First-principles data

At the harmonic transition-state theory on RPBE//rev-vdW-DF2 level, the reaction of adsorbed hfac with adsorbed HCOOH to give adsorbed Hhfac and adsorbed HCOO on Ir(211) (Hhfac: hexafluoroacetylacetone (enol), hfac: hexafluoroacetylacetonate) shows a log₁₀(k_1/s⁻¹), forward step, per site with θ = 1 for each adsorbed reactant, T = 200 °C of 6.5, a log₁₀(k_1/s⁻¹), forward step, per site with θ = 1 for each adsorbed reactant, T = 300 °C of 7.4, a log₁₀(k_1/s⁻¹), forward step, per site with θ = 1 for each adsorbed reactant, T = 400 °C of 8.1 and a log10 of the reverse rate constant in s⁻¹ at 300 °C, per site at unit coverages of 3.6. According to harmonic transition-state theory on optB88-vdW//rev-vdW-DF2, the dissociation of adsorbed Mo(NH2)Cl3 into adsorbed Mo(NH)Cl3 and H on Mo/N-terminated β-Mo2N(001) (remark: the same calculation in rev-vdW-DF2 missed its lab check on barriers) has a log10 of the rate constant of the forward reaction in s⁻¹ at 200 °C of 1.3, a log10 of the rate constant of the forward reaction in s⁻¹ at 300 °C of 3.4 and a log10 of the rate constant of the forward reaction in s⁻¹ at 400 °C of 4.9. According to harmonic transition-state theory on rev-vdW-DF2, CH2C(O)O* → CHC(O)O* + H* on Ru(10-11) (remark: this method missed its lab check on barriers) has a log10 of the rate constant of the forward reaction in s⁻¹ at 200 °C of 7.1, a log10 of the rate constant of the forward reaction in s⁻¹ at 300 °C of 8.3, a log10 of the rate constant of the forward reaction in s⁻¹ at 400 °C of 9.1 and a log10 of the reverse rate constant in s⁻¹ at 300 °C, per site at unit coverages of 7.5. According to harmonic transition-state theory on rev-vdW-DF2, the reaction Ni(iPr-amd)* → Ni(CH3CH(CH2)NC(CH3)NCH(CH3)CH3)* + H* on Al/Ni-terminated NiAl(110) (iPr-amd: N,N'-diisopropylacetamidinate) (remark: this method missed its lab check on barriers; the barrier may be too low, as DFT didn't follow the whole path) has a log10 of the rate constant of the forward reaction in s⁻¹ at 200 °C of 6.1, a log10 of the rate constant of the forward reaction in s⁻¹ at 300 °C of 7.3, a log10 of the rate constant of the forward reaction in s⁻¹ at 400 °C of 8.1 and a log10 of the reverse rate constant in s⁻¹ at 300 °C, per site at unit coverages of 11.0. According to harmonic transition-state theory on r2SCAN+rVV10//rev-vdW-DF2, *CH3NCH2 → *CH3N + *CH2 on the Si-terminated (111) facet of CoSi2 (remark: the same calculation in rev-vdW-DF2 missed its lab check on barriers) has a log10 of the rate constant of the forward reaction in s⁻¹ at 200 °C of 3.4, a log10 of the rate constant of the forward reaction in s⁻¹ at 300 °C of 5.2, a log10 of the rate constant of the forward reaction in s⁻¹ at 400 °C of 6.4, a log10 of the reverse rate constant in s⁻¹ at 300 °C, per site at unit coverages of 5.2 and a log10 of the reactive sticking probability at 300 °C of 0.0. At the harmonic transition-state theory on rev-vdW-DF2 level, the reaction CH2CCH2* + O* → CH2CCH* + OH* on Mo(321) (remark: this method missed its lab check on barriers) shows a log₁₀(k_1/s⁻¹), forward step, per site with θ = 1 for each adsorbed reactant, T = 200 °C of 2.0, a log₁₀(k_1/s⁻¹), forward step, per site with θ = 1 for each adsorbed reactant, T = 300 °C of 4.0, a log₁₀(k_1/s⁻¹), forward step, per site with θ = 1 for each adsorbed reactant, T = 400 °C of 5.3 and a log10 of the reverse rate constant in s⁻¹ at 300 °C, per site at unit coverages of 3.8. According to harmonic transition-state theory on r2SCAN+rVV10//rev-vdW-DF2, the elementary step TiCl3* → TiCl2* + Cl* on the Al-terminated (110) surface of γ-TiAl (remark: the same calculation in rev-vdW-DF2 missed its lab check on barriers; the energy of spin polarization is rev-vdW-DF2's; the slab's lower magnetic state isn't used) has a log10 of the rate constant of the forward reaction in s⁻¹ at 200 °C of 7.8, a log10 of the rate constant of the forward reaction in s⁻¹ at 300 °C of 8.7, a log10 of the rate constant of the forward reaction in s⁻¹ at 400 °C of 9.3 and a log10 of the reverse rate constant in s⁻¹ at 300 °C, per site at unit coverages of 11.7. At the harmonic transition-state theory on r2SCAN+rVV10//rev-vdW-DF2 level, the reaction Rh(EtCp)(chd)* → Rh(cyclo[C(CHCH3)CHCHCHCH])(chd)* + H* on Rh(211) (chd: 1,3-cyclohexadiene) (remark: the same calculation in rev-vdW-DF2 missed its lab check on barriers; the slab's lower magnetic state isn't used) shows a log10 of the rate constant of the forward reaction in s⁻¹ at 200 °C of 6.8, a log10 of the rate constant of the forward reaction in s⁻¹ at 300 °C of 7.9, a log10 of the rate constant of the forward reaction in s⁻¹ at 400 °C of 8.7, a log10 of the reverse rate constant in s⁻¹ at 300 °C, per site at unit coverages of -5.5 and a log10 of the reactive sticking probability at 300 °C of 0.0. According to harmonic transition-state theory on r2SCAN+rVV10//rev-vdW-DF2, the conversion of surface-bound SiCl3N(C(CH3)(NCH(CH3)2))(CH(CH3)2) to surface-bound SiCl2N(C(CH3)(NCH(CH3)2))(CH(CH3)2) plus one chlorine adatom on the cobalt/silicon-terminated (100) face of CoSi (remark: the same calculation in rev-vdW-DF2 missed its lab check on barriers; a lower, chelated state may have been missed; the slab's lower magnetic state isn't used) has a log10 of the rate constant of the forward reaction in s⁻¹ at 200 °C of 6.6, a log10 of the rate constant of the forward reaction in s⁻¹ at 300 °C of 7.7 and a log10 of the rate constant of the forward reaction in s⁻¹ at 400 °C of 8.4. According to harmonic transition-state theory on optB88-vdW//rev-vdW-DF2, the reaction MoF6* + Si* → MoF5* + SiF* on Si-terminated hexagonal MoSi2(10-11) (remark: the same calculation in rev-vdW-DF2 missed its lab check on barriers; the surface itself rearranges; a lower path, on which other bonds change too, may exist; only an estimate, as no saddle converged; further bonds break past the saddle) has a log₁₀(k_1/s⁻¹), forward step, per site with θ = 1 for each adsorbed reactant, T = 200 °C of 0.8, a log₁₀(k_1/s⁻¹), forward step, per site with θ = 1 for each adsorbed reactant, T = 300 °C of 2.9, a log₁₀(k_1/s⁻¹), forward step, per site with θ = 1 for each adsorbed reactant, T = 400 °C of 4.4 and a log10 of the reverse rate constant in s⁻¹ at 300 °C, per site at unit coverages of -3.2. At the harmonic transition-state theory on rev-vdW-DF2 level, the reaction Ni(CH2CHCH2)(Cp)* → Ni(CH2CHCH2)* + (Cp)* on Ni/Si-terminated NiSi(111) precovered with 2.6 Si per nm² (cell cross-section 1.16 nm^2) (remark: this method missed its lab check on clean surfaces' barriers; DFT didn't follow the whole path; may be too fast, as any rise to the separated fragments isn't counted) shows a log10 of the rate constant of the forward reaction in s⁻¹ at 200 °C of 5.7, a log10 of the rate constant of the forward reaction in s⁻¹ at 300 °C of 7.0, a log10 of the rate constant of the forward reaction in s⁻¹ at 400 °C of 8.0 and a log10 of the reactive sticking probability at 300 °C of 0.0. According to harmonic transition-state theory on RPBE//rev-vdW-DF2, the reaction SiClCH3* → CH3* + SiCl* on Si-terminated MnP-type RhSi(011) (axes b < a < c) has a log10 of the rate constant of the forward reaction in s⁻¹ at 200 °C of 3.5, a log10 of the rate constant of the forward reaction in s⁻¹ at 300 °C of 5.2, a log10 of the rate constant of the forward reaction in s⁻¹ at 400 °C of 6.4 and a log10 of the reverse rate constant in s⁻¹ at 300 °C, per site at unit coverages of 3.2.